First-principles data

Q: What does HSE06-D3(BJ)//r²SCAN+rVV10 with a CCSD(T) cluster correction give for the etch step Cl2(g) → Cl (on its neighbour Si) + Cl (on the site's own Si), with the surface's Si-Si (the named bond) parted (the first reaction of Cl2 near the Si-Si dimer bond of (*Si)2(*SiH)SiH) on Si(100)-(2×1) passivated with one H per dimer atom (two per dimer) (1.18 nm² cell) (remark: r2SCAN+rVV10 missed its lab check on barriers; another bond may react more easily)?
A: The intrinsic activation energy (relative to the adsorbed reactant) is 0.74 eV, the energy of the TS referenced to the separated reactants is 0.53 eV, the reverse activation energy is 4.05 eV and the overall barrier height, max(E_j − E_i) for state j after state i is 0.74 eV.

Q: What does optB88-vdW//r²SCAN+rVV10 give for the reaction BuSH → SBu* + H* (by S-H scission, opening one of the surface's Si-O bonds; BuSH = butanethiol) on amorphous SiO2 with 4.1 Si-CH3 groups/nm² (1.45 nm² cell) (remark: r2SCAN+rVV10 missed its lab check on barriers; may include the release of crowding strain; one patch of a glass that a learned potential made; the slab may have a lower form)?
A: The E_a from the adsorbed state is 1.29 eV and the transition-state energy referenced to the reactants at infinite separation is 0.49 eV.